Computed values

amorphous SiO2 with 4.1 OH per nm², etch step (*O)SiF3 + CF2(g) → SiF3-CF2-*O (CF2 inserting into the Si-O back bond; once the site has reacted with 2 HF), at a site where one Si atom starts bonded to F at 1.56, F at 1.57, F at 1.57, O at 1.60 Å, 1.45 nm² cell
functional: transition-state theory on ωB97M-V//r2SCAN+rVV10
remark: r2SCAN+rVV10 missed its lab check on barriers; one patch of a glass that a learned potential made; one site of one small amorphous model; the surface is metastable, as it has a lower form
base-10 logarithm of the forward rate per unoccupied site in s⁻¹, from the gas at 1 Torr, 25 °C: -8.9
base-10 logarithm of the forward rate per unoccupied site in s⁻¹, from the gas at 1 Torr, 250 °C: -4.8
base-10 logarithm of the forward rate per unoccupied site in s⁻¹, from the gas at 1 Torr, 600 °C: -2.5
log10 k (k in s⁻¹) at 25 °C, starting from the adsorbed state: -4.3
log10 k (k in s⁻¹) at 250 °C, starting from the adsorbed state: 2.1
log10 k (k in s⁻¹) at 600 °C, starting from the adsorbed state: 5.5

(110) surface of silicon with every outermost atom terminated by a single hydrogen atom, etch step (*Si)(*SiH)2SiH + HBr(g) → (*Si)(*SiH)SiHBr + *SiH2 (HBr breaking the Si-Si chain bond), computational cell spanning 1.25 nm² in the surface plane
functional: transition-state theory on RPBE//r2SCAN+rVV10
remark: r2SCAN+rVV10 missed its lab check on barriers
log10 of the forward rate per vacant site (s⁻¹) from the gas at a reactant partial pressure of 1 Torr and 25 °C: -26.6
log10 of the forward rate per vacant site (s⁻¹) from the gas at a reactant partial pressure of 1 Torr and 250 °C: -13.8
log10 of the forward rate per vacant site (s⁻¹) from the gas at a reactant partial pressure of 1 Torr and 600 °C: -6.9

H-terminated Si₀.₅Ge₀.₅(100)-(2×1) surface with one H per dimer atom, etch step (*Ge)2(*GeH)SiF + HF(g) → (*Ge)2SiF2 + *GeH2 (HF breaking the Si-Ge dimer bond), 1.22 nm² cell, Si site starting with one 1.61 Å bond to F and 2.38, 2.39 and 2.45 Å bonds to Ge
functional: transition-state theory on rev-vdW-DF2//r2SCAN+rVV10
remark: r2SCAN+rVV10 missed its lab check on barriers; one random arrangement of the alloy
base-10 logarithm of the forward rate per unoccupied site in s⁻¹, from the gas at 1 Torr, 25 °C: -12.9
base-10 logarithm of the forward rate per unoccupied site in s⁻¹, from the gas at 1 Torr, 250 °C: -6.0
base-10 logarithm of the forward rate per unoccupied site in s⁻¹, from the gas at 1 Torr, 600 °C: -2.2
log10 k (k in s⁻¹) at 25 °C, starting from the adsorbed state: -7.4
log10 k (k in s⁻¹) at 250 °C, starting from the adsorbed state: 1.0

H-precovered GaN(0001), reaction AlCl3(g) + H* → AlCl2* + HCl(g) (exchange with a surface group; the molecule's Cl atom bonds to the surface group's H atom, and the rest of the molecule stays on the surface) at a surface Ga atom, θ(H) = 3/4, in-plane cell area 1.05 nm²
functional: transition-state theory on r2SCAN+rVV10
remark: not checked against measurements; the products lie above the transition state
log10 of the rate in s⁻¹ per unoccupied site for gas-phase reactant at 1 Torr crossing the barrier at 700 °C: 4.1
log10 of the rate in s⁻¹ per unoccupied site for gas-phase reactant at 1 Torr crossing the barrier at 900 °C: 3.7
log10 of the rate in s⁻¹ per unoccupied site for gas-phase reactant at 1 Torr crossing the barrier at 1100 °C: 3.3
log10 k (s⁻¹) for barrier crossing starting from an intermediate, 700 °C: 6.2
log10 k (s⁻¹) for barrier crossing starting from an intermediate, 900 °C: 7.4
log10 k (s⁻¹) for barrier crossing starting from an intermediate, 1100 °C: 8.2

stepped (0001) surface of 4H-SiC (bilayer step height), all other surface sites capped by H, reaction SiCl3CH3(g) → SiCl2CH3* + Cl* (dissociative adsorption; SiCl2CH3 goes to the C atom and Cl to the Si atom) at an atom of a step's edge and a top atom bonded to it (bare C and bare Si), cell cross-section 2.62 nm² parallel to the surface
functional: transition-state theory on ωB97M-V//r2SCAN+rVV10
remark: r2SCAN+rVV10 missed its lab check on barriers
log10 of the rate in s⁻¹ per unoccupied site for gas-phase reactant at 1 Torr crossing the barrier at 1100 °C: 1.7
log10 of the rate in s⁻¹ per unoccupied site for gas-phase reactant at 1 Torr crossing the barrier at 1350 °C: 1.6
log10 of the rate in s⁻¹ per unoccupied site for gas-phase reactant at 1 Torr crossing the barrier at 1600 °C: 1.5
log10 k (s⁻¹) for barrier crossing from the adsorbed state, 1100 °C: 10.4
log10 k (s⁻¹) for barrier crossing from the adsorbed state, 1350 °C: 10.6
log10 k (s⁻¹) for barrier crossing from the adsorbed state, 1600 °C: 10.8

β-Si₃N₄(0001) slab capped with 6.0 NH₂/nm² and 6.0 NH/nm², etch step (*N)2(*NH)Si(SH) + H2O(g) → (*N)2(*NH)Si(OH) + H2S(g) (H2O replacing SH), computational cell spanning 1.50 nm² in the surface plane
functional: transition-state theory on rev-vdW-DF2//r2SCAN+rVV10
remark: r2SCAN+rVV10 missed its lab check on barriers; a higher saddle may lie on the way
log10 of the forward rate per vacant site (s⁻¹) from the gas at a reactant partial pressure of 1 Torr and 25 °C: -20.8
log10 of the forward rate per vacant site (s⁻¹) from the gas at a reactant partial pressure of 1 Torr and 250 °C: -11.1
log10 of the forward rate per vacant site (s⁻¹) from the gas at a reactant partial pressure of 1 Torr and 600 °C: -5.9
log₁₀ of the surface reaction rate constant k (s⁻¹) from the adsorbed state at 25 °C: -16.7
log₁₀ of the surface reaction rate constant k (s⁻¹) from the adsorbed state at 250 °C: -4.7
log₁₀ of the surface reaction rate constant k (s⁻¹) from the adsorbed state at 600 °C: 1.7